First-principles data

When an isolated sheet of TaHfSe₂Te₂ (C2/m, #12) (1 layer) is calculated with r2SCAN+D3(BJ), the formation energy is -0.81 eV atom⁻¹. When SrSb₂ (P2₁/m, #11) is calculated with r²SCAN, the formation energy is -0.81 eV atom⁻¹. We ran GGA-PBEsol on Al₄AuPtBa₂ (Amm2, #38) and found that its formation energy is -0.65 eV atom⁻¹. We ran DFT-LDA on Na₄ZnMgSi₂Se₈ (Amm2, #38) (remark: doubtful: it includes the strain energy of another functional's geometry) and found that its formation energy is -0.79 eV atom⁻¹. We ran r2SCAN+SOC on AlAu₂Pd₂ (I4/mmm, #139) (remark: doubtful: it includes the strain energy of another functional's geometry) and found that its formation energy is -0.51 eV atom⁻¹. When CsIBrF (I4/mmm) is calculated with PET-MAD-S 1.6 (machine-learned potential), the formation energy is -1.62 eV atom⁻¹. We ran PET-OMAD-S (machine-learned potential) on Pd₅Se₄ (P2₁/c, #14) and found that its formation energy is -0.30 eV atom⁻¹. When RuCuNiPt (Imm2, #44) is calculated with HSE, the formation energy is 0.20 eV atom⁻¹. We ran HSE06+D3(BJ) on an isolated sheet of Nb₃Te₂ (I4/mmm, #139) (1 layer) (remark: doubtful: it includes the strain energy of another functional's geometry) and found that its formation energy is -0.26 eV atom⁻¹. When CoWGe₂Si₂ (P4/mmm, #123) is calculated with LAK, the formation energy is 0.20 eV atom⁻¹. When Sr₄Sb₂N (I4/mmm, #139) is calculated with HSE (remark: doubtful: it includes the strain energy of another functional's geometry), the formation energy is -0.94 eV atom⁻¹. We ran HSE on ScBiS2 (C2/c) (remark: doubtful: it includes the strain energy of another functional's geometry) and found that its formation energy is -1.39 eV atom⁻¹. We ran r2SCAN+SOC on InAgIrMg (F4̄3m, #216) (remark: doubtful: it includes the strain energy of another functional's geometry) and found that its formation energy is -0.21 eV atom⁻¹. We ran r²SCAN on Sn₅GaMg₄ (P4/mmm, #123) and found that its formation energy is -0.01 eV atom⁻¹. When H₃CdSI₃ (P1, #1) is calculated with rVV10, the formation energy is -0.46 eV atom⁻¹. When Ti₃HfC₂As₂ (P3m1, #156) is calculated with r²SCAN, the formation energy is -1.05 eV atom⁻¹. We ran TM on MnMg₆O₈ (Fm3̄m, #225) (remark: doubtful: it includes the strain energy of another functional's geometry) and found that its formation energy is -2.68 eV atom⁻¹. When Y2NiSi2 (C2/m) is calculated with OFR2 (remark: doubtful: it includes the strain energy of another functional's geometry), the formation energy is -0.85 eV atom⁻¹. When RhTa (P4/mmm, #123) is calculated with HSE (remark: doubtful: it includes the strain energy of another functional's geometry), the formation energy is -0.61 eV atom⁻¹. We ran GGA-PBEsol on Sn₄Cu₃CoAg₂Ni₆ (Cm, #8) and found that its formation energy is -0.03 eV atom⁻¹. When CaCsSbCl₆ (P312, #149) is calculated with MACE-MPA-0 (machine-learned potential), the formation energy is -1.81 eV atom⁻¹. We ran HSE on Al₅AsTe₄ (Immm, #71) and found that its formation energy is -0.27 eV atom⁻¹. We ran r²SCAN on ZnAs₂ (P2₁/c, #14) and found that its formation energy is -0.23 eV atom⁻¹. In experiments on ZnAs2 (P21/c), the formation enthalpy is -7.6 kcal/mol, or -0.11 eV/atom (298 K). We ran GGA-PBEsol on Zn₂Cu₄Si₂S₆TeSe (Pm, #6) and found that its formation energy is -0.48 eV atom⁻¹.